B2GP-PLYP-D3(BJ)//ωB97X-D3(BJ) run on gas-phase DEA pathway from Mo(PF3)3 to the fragment anion PF3⁻ and its neutral counterpart Mo(PF3)2 (remark: not checked against measurements; a ground state's spin is unsure) finished: thermochemical threshold energy at 0 K = 3.28 eV
r²SCAN+rVV10 run on substrate-free HfO2 film 6 cation layers thick, cut parallel to the (101) plane of the tetragonal P42/nmc crystal, indexed on a 3.6 × 3.6 × 5.2 Å cell, bare, doped with 1 Al for Hf and 1 F for O per 45 Å² cell, dopants in the second cation layer (remark: this method missed its lab check; the doped film is only metastable; the doped film is only metastable with the dopants in the middle) finished: segregation energy from the film's middle (negative if favorable) = -0.241 eV per Al
ωB97X-D3(BJ) run on gas-phase ligand-exchange reaction CuI + SiH2Cl2 → CuCl + SiH2ClI finished: reaction entropy at 298 K and 1 bar = 7.2 J/(mol K), zero-point contribution to the reaction enthalpy = -1.4 kJ/mol
r²SCAN+rVV10 run on wurtzite-structure (B4) CoO(0001) with 5.7 bridging OH per nm², standing in for the native oxide of cobalt, reaction O-H* + Ru(EtCp)2 → O-Ru(EtCp)* + EtCpH (Ru(EtCp)2 = bis(ethylcyclopentadienyl)ruthenium) at a full inhibitor layer of butanethiol (bound by BuSH + OH* → C4H9S* + H2O; 5.7 per nm²), less one molecule per cell,, 1.40 nm² supercell (remark: not checked against measurements; a structure isn't fully relaxed; from a constrained structure, not a true saddle) finished: transition-state energy (relative to the separated reactants) = 5.76 eV, activation barrier (from the adsorbed state) = 6.37 eV, shift of the transition-state energy by the inhibitor (inhibited less uninhibited surface, each at its best site) = 4.93 eV
HSE06 on r²SCAN+rVV10 geometries run on a free-standing (100) film of 6 cation layers cut from polar orthorhombic (Pca21) HfO2, polar axis c, 1×2 cell, bare (remark: this method missed its lab check; the k-mesh can miss a band edge) finished: ionisation energy (from the bulk band edge, mean of both faces) = 8.78 eV
RPBE//rev-vdW-DF2 run on reaction Ru(dmbd)* + O* → Ru* + CH3C(CH2)C(CH3)CH2O* on Ru(10-15), dmbd: 2,3-dimethylbutadiene (remark: the saddle is only one stage's, and another may be higher; DFT didn't follow the whole path) finished: activation barrier from the separately adsorbed reactants = 2.37 eV
DD-PBE0 on HSE06 geometries run on beta-Si3N4 (P63/m), O(i) defect, charge -1, spin 1/2, about Cs symmetry, nucleus: N with 3 Si at 1.72 to 1.79 Å, 2.18 Å from the atom with the most spin (remark: this charge is never the stable one) finished: isotropic ¹⁴N hyperfine coupling a = 10.8 MHz, axial ¹⁴N hyperfine coupling b (A∥ = a + 2b) = 10.8 MHz, quadrupole coupling eQVzz/h of ¹⁴N = -1.41 MHz, net spin on the atom (in its Voronoi cell) = 0.181 electrons
scalar-relativistic CCSD(T) run on an isolated pair of neutral O and Ir atoms, lowest electronic state found, classical scattering by the repulsive part of the potential, by centre-of-mass energy (remark: not checked against measurements) finished: momentum-transfer cross section (at 100 eV) = 2.76 Å², momentum-transfer cross section (at 300 eV) = 1.75 Å², momentum-transfer cross section (at 1000 eV) = 0.943 Å², momentum-transfer cross section (at 3000 eV) = 0.460 Å²
HSE06 on r²SCAN geometries run on amorphous oxide of In and Zn in the atomic ratio 1:1, Zn atom (bonded to 4 O; 2.29 Å from the defect) at interstitial H (charge -1; as H on metal; nearest metals In at 1.8 Å, Zn at 2.3 Å, Zn at 2.7 Å, Zn at 2.9 Å and Zn at 3.0 Å) (remark: such values missed their lab check; a learned potential made the glass; usually not the lowest form at this charge; includes a lasting rearrangement of the glass) finished: quadrupole coupling C_Q of ⁶⁷Zn = 30.7 MHz
LC-ωPBE-D3(BJ)/SMD//B3LYP-D4 with no outer waters run on the aqueous conversion of [Ta(HPO4)(OH)4(H2O)]⁻ (octahedral, singlet, ligand bound by 1 phosphoryl O, protonated at phosphoryl O) to [Ta(H2PO4)(OH)5]⁻ (octahedral, singlet, ligand bound by 1 phosphoryl O, protonated at phosphoryl O ×2), balanced by liquid water; ligand, in any protonation state: phosphate (remark: not checked against measurements) finished: standard Gibbs energy change at 25 °C = 3.4 kJ/mol
PBEsol on rescaled r²SCAN geometries run on MoSi2 (I4/mmm) (remark: not checked against measurements) finished: bulk ballistic conductance per area at 300 K (along [1-10]) = 0.122 ×10¹⁵ S/m²
r2SCAN meta-GGA run on amorphous multicomponent oxide with In, Ga and Zn cations in a mole ratio of 1:1:2, In atom (neighbours O at 2.08, 2.12, 2.17 and 2.42 Å; H at 1.73 Å; nearest metal Zn at 3.05 Å; 1.73 Å from the defect) at an O vacancy holding two H (charge 0; as two H on metals; the missing O was bonded to 3 In and 1 Zn; nearest metals In at 2.1 Å, Zn at 2.3 Å, In at 2.5 Å, In at 2.6 Å and Zn at 3.4 Å) (remark: such values missed their lab check, which had only other elements; a learned potential made the glass; includes a lasting rearrangement of the glass) finished: quadrupole coupling C_Q of ¹¹⁵In = -447 MHz, field-gradient asymmetry η = 0.65
RPBE ΔSCF on r²SCAN+rVV10 geometries run on bare Rh(111) slab, C atom (in C2H5Ga; bonded to 3 H and C) of reacted GaEt3 (split into C2H5Ga (on Rh) and 2 × C2H5 (on Rh)), adsorption density 1.01 nm⁻² (remark: its lab check passed, but had no case like this; other products may be lower; the hole is probably overscreened in this small cell; a charge-transfer final state, so the main line may lie higher) finished: core-level C 1s binding energy (from the Fermi level, calibrated to one measured line) = 284.89 eV
HSE06 hybrid DFT run on HfSiO4 (I41/amd), vacancy of Hf, net spin 2 μB at charge +2 and 1 μB at charge +1, in a metastable form at charge +1 (remark: from an extrapolated curve; such barriers missed their lab check, and real ones can be far lower) finished: classical capture barrier from the configuration-coordinate curves (hole capture at charge +1) = 0.06 eV, Marcus capture barrier (hole capture at charge +1) = 0.05 eV
RPBE//rev-vdW-DF2 run on Al(CH3CH(CH2)CH3)(acac) adsorbed on Al-terminated RuAl(100), acac: acetylacetonate (remark: the same calculation in rev-vdW-DF2 missed its lab check) finished: formation energy (against Al(s), CH4(g), H2O(g) and H2(g)) = 7.09 eV
DFT (PBEsol) run on Cl at the Σ9 (221)[1-10] symmetric tilt grain boundary in bcc Mo, 1.12 solute atoms per nm² (remark: the same calculation in r2SCAN missed its lab check) finished: segregation energy from its most stable site in bulk Mo (negative if bound) (most stable site) = -2.07 eV
r²SCAN+rVV10 run on polar Pca2₁ phase of HfO2 with 18.8 cat.% Sc and compensating vacancies on 4.69% of O sites, fully relaxed, one Hf26Sc6O61 special quasirandom structure (SQS), single-domain, x_1 along the long axis and x_3 along P, with P referenced to fluorite (remark: not checked against measurements; the polar phase is strongly distorted; a more distorted form of the stress-free polar phase is lower) finished: piezoelectric constant d31 = 4.1 pm/V, piezoelectric constant d32 = -2.6 pm/V, piezoelectric constant d15 = 2.2 pm/V, piezoelectric constant d24 = 12.0 pm/V
HSE06 hybrid DFT run on InGaZnO4 (P2/m), Va(Zn) defect, Ga and Zn ordered in rows, charge +1, spin 1/2, about C1 symmetry, nucleus: In with 6 O at 2.09 to 2.37 Å, 2.37 Å from the atom with the most spin (remark: the state is in doubt) finished: quadrupole coupling eQVzz/h of ¹¹⁵In = 208 MHz, field-gradient asymmetry η = 0.58, net spin on the atom (in its Voronoi cell) = 0.006 electrons, net s spin on the atom (in its PAW sphere) = -0.002 electrons, net p spin on the atom (in its PAW sphere) = 0.002 electrons, net d spin on the atom (in its PAW sphere) = 0.006 electrons
r2SCAN meta-GGA run on amorphous Ga2O3, O atom (bonded to 4 Ga; 2.39 Å from the defect) at an O vacancy holding one H (charge +1; as H on metal; the missing O was bonded to 3 Ga; nearest metals Ga at 1.7 Å, Ga at 2.0 Å, Ga at 2.0 Å, Ga at 2.9 Å and Ga at 3.1 Å) (remark: not checked against measurements; a learned potential made the glass; without the cell's charged background, about 0.2 eV higher per unit of positive charge; with the core hole its sign may differ) finished: initial-state O 1s binding-energy shift (relative to its element's mean in the defect-free film) = 0.34 eV, initial-state O 1s binding-energy shift (relative to the same atom without the defect) = 0.49 eV
CCSD(T)//ωB97X-D3(BJ) run on H atom loss from gaseous NH2Br to form NHBr (remark: not checked against measurements) finished: bond dissociation energy at 0 K = 3.95 eV
transition-state theory on optB88-vdW//r²SCAN+rVV10 run on amorphous SiO2 with 4.1 OH per 100 Å² of surface, HfCl4 adsorbed on a full inhibitor layer of trimethoxy(propyl)silane (bound by Si(nPr)(OMe)3 + H* → SiC5H13O2* + CH4O; 2.8 per nm²), 1.45 nm² supercell (remark: not checked against measurements; one patch of a glass that a learned potential made; the slab has a lower form; with estimated vibrations) finished: Arrhenius activation energy of molecular desorption (250 °C) = 1.02 eV, log10 of the rate constant of molecular desorption in s⁻¹ (150 °C) = 6.9, log10 of the rate constant of molecular desorption in s⁻¹ (250 °C) = 9.2, log10 of the rate constant of molecular desorption in s⁻¹ (350 °C) = 10.8
r2SCAN meta-GGA run on 4H-SiC (P63mc), Au on Si's site, on the hexagonal site of Si, net spin 2 μB at charge +1 and 3 μB at charge 0 (remark: such values missed their lab check) finished: emission width at 0 K (electron capture at charge +1) = 0.32 eV
r²SCAN-D4/SMD//B3LYP-D4 run on breaking of the In-N bond in a cluster model of InN, In(OH)2(H2O)-NH2, on reaction with HF in the aqueous phase, 3 additional explicit water molecules, 1 M etchant, pathway in which the metal first binds the incoming group (remark: this method missed its lab check; the change with temperature is unreliable; the metal has fewer neighbors than in many solids, so may react far more easily than its film; the metal may hold too few waters; ωB97M-V's barriers on metals are below measured ones) finished: log10 of the Eyring rate per bond in s⁻¹ (80 °C, 1 mol/L of etchant) = 5.1
r²SCAN+rVV10 run on hydrogen-free silicon oxycarbide glass with 9 atomic percent carbon (simulated as Si42C10O64), one NH3 molecule, at one cell's bottleneck, in a ring of 9 Si, 2 C and 7 O atoms, centred 1.71 Å from the nearest atom of the undisturbed glass, closest contact N to Si 1.90 Å, at the transition state (remark: the glass is a bond-switching model; for the intact gas, which may also react with the glass) finished: harmonic wavenumber of the guest with the glass held still (highest mode) = 3470 cm-1, harmonic wavenumber of the guest with the glass held still (2nd highest mode) = 3430 cm-1, harmonic wavenumber of the guest with the glass held still (3rd highest mode) = 3350 cm-1, harmonic wavenumber of the guest with the glass held still (4th highest mode) = 1640 cm-1, harmonic wavenumber of the guest with the glass held still (5th highest mode) = 1620 cm-1, harmonic wavenumber of the guest with the glass held still (6th highest mode) = 1400 cm-1
HSE06 hybrid DFT run on Ge, (H(i) + Si(Ge)) complex, at the measured lattice, charge -1, C3v symmetry, local vibrational mode: the highest of 3, mainly a stretch of Si-H (remark: the cell may be too small; rough, as the stretch pulls hard on its neighbours) finished: harmonic wavenumber (64-site cell, one k-point) = 1669 cm-1
HSE06 hybrid DFT run on α-Al2O3, (N(O) + C(Al)) complex, lowest-energy configuration for each charge state (remark: not checked against measurements) finished: change in formation energy at a hydrostatic volume change of -1.5% (charge -2, Fermi level at the valence band top) = 259 meV, change in formation energy at a hydrostatic volume change of +1.5% (charge -2, Fermi level at the valence band top) = -266 meV, change in formation energy at -2% biaxial strain in the (001) plane (charge -2, Fermi level at the valence band top) = 330 meV, change in formation energy at +2% biaxial strain in the (001) plane (charge -2, Fermi level at the valence band top) = -872 meV, change in formation energy at -1% strain under uniaxial stress along [100] in the most favourable orientation (charge -2, Fermi level at the valence band top) = 1 meV, change in formation energy at +1% strain under uniaxial stress along [100] in the most favourable orientation (charge -2, Fermi level at the valence band top) = -186 meV
RPBE run on fluorite-type NiSi2 (remark: not checked against measurements) finished: ballistic conductance per area (across the (001) plane) = 0.562 ×10¹⁵ S/m², ballistic conductance per area (across the (110) plane) = 0.588 ×10¹⁵ S/m², ballistic conductance per area (across the (111) plane) = 0.626 ×10¹⁵ S/m², ballistic conductance per area (mean over all planes) = 0.597 ×10¹⁵ S/m²
r2SCAN meta-GGA run on F occupying the oxygen site in a-In2O3, fluoride-type F with three In nearest neighbors (2.17, 2.26, 2.28 Å), defect in the +1 state (remark: a learned potential made the glass) finished: highest harmonic wavenumber of the defect's atoms, with the host held = 392 cm-1, Bader charge of that F = -0.80 e
B2GP-PLYP-D3(BJ)//ωB97X-D3(BJ) run on the gas-phase dissociative electron attachment e⁻ + CuCp2 → CuCp + Cp⁻ (remark: not checked against measurements) finished: thermochemical threshold energy at 0 K = -0.38 eV
LC-ωPBE run on Si DB with Si_2O backbonding near the HfO2/Si(001) interface, 0.4 Å into the Si from interface 1, the upper (001) face of Si against HfO2, total charge 0, reaction: Si• + H2 → Si-H + H (remark: one path at one site in one model; the released atom ends up bonded, not free; an end point may not be fully relaxed; more than one step, with one saddle converged; the same calculation in HSE06 missed its lab check) finished: energy of the transition state relative to the neutral dangling bond alone and H2 in the gas = 0.95 eV
r²SCAN ΔSCF on r²SCAN+rVV10 geometries run on gaseous triphenylbismuth (BiPh3), Bi atom (bonded to 3 C), isolated molecular species (remark: its lab check passed, but lacked some of these elements) finished: core-level Bi 4f7/2 binding-energy shift (relative to Bi bonded to 3 C in gaseous BiMe3) = -0.24 eV, initial-state part of the Bi 4f7/2 shift (relative to Bi bonded to 3 C in gaseous BiMe3) = 0.31 eV, final-state (screening) part of the Bi 4f7/2 shift (relative to Bi bonded to 3 C in gaseous BiMe3) = -0.55 eV
B2GP-PLYP-D3(BJ)//ωB97X-D3(BJ) run on gas-phase dissociative electron attachment e⁻ + SiPhCl3 → SiPhCl2 + Cl⁻ (remark: not checked against measurements) finished: thermochemical threshold energy at 0 K = 1.17 eV